Computed values

Formula, Case, Method, Remark, Result
clean (100) surface of TiN, "surface Ti atom (bonded to 5 N, and to N of the adsorbate; level with the adsorbate-free surface's top heavy atom; one of 2 alike) beside the adsorbed product of the step Zr(NMe2)4 → Zr(NMe2)3* + NMe2*, coverage 0.86 per nm²", RPBE ΔSCF on r²SCAN+rVV10 geometries, "its lab check passed, but had no case like this; the program warned about the relaxation's electronic state; its calibration, in a metal, may not carry over; the product may have lower forms", "core-level Ti 2p3/2 binding energy (from the Fermi level, calibrated to one measured line) 454.72 eV"
hydroxylated anatase TiO2(001) slab with 4.7 terminally bound OH per nm² of surface, "surface Ti atom (bonded to 5 O, and to O of the adsorbate; 1.5 Å below the adsorbate-free surface's top heavy atom) beside the adsorbed product of the step O-Ti(OMe)3* + H2O → O-Ti(OH)(OMe)2* + MeOH (earlier: Ti(OMe)4 monomer binds at O-H and loses OMe as MeOH), coverage 0.78 per nm²", PBEsol ΔSCF on r²SCAN+rVV10 geometries, "its lab check passed, but had no case like this; the real surface's full reconstruction is left out; its calibration, in a metal, may not carry over; the product may have lower forms; less sure for a transition metal in a compound", "core-level Ti 2p3/2 binding energy (from the vacuum level of the adsorbate-free surface, calibrated to one measured line) 462.96 eV"